At the r²SCAN level, SrThB4C4 in P4/m (no spin) shows an average volume per atom of 11.4 A^3/atom.
At the r2SCAN+rVV10 level, Rb2RuTaO6 in Imma shows an average volume per atom of 14.7 A^3/atom.
At the r²SCAN level, Sn3Al2Cs2O10 in No. 12 shows an average volume per atom of 13.4 A^3/atom.
At the r²SCAN level, AlMnOs2 in No. 225 shows an average volume per atom of 13.2 A^3/atom.
At the optB86b-vdW level, Hg3BiO4I in No. 146 shows an average volume per atom of 26.4 A^3/atom.
According to r2SCAN+rVV10, VCl2F2 in No. 139 has an average volume per atom of 20.0 A^3/atom.
According to GGA-PBE, aluminum arsenite (AlAsO3) in No. 148 has an average volume per atom of 15.1 A^3/atom.
At the r2SCAN+U level, CoCuO3 in No. 155 shows an average volume per atom of 9.0 A^3/atom.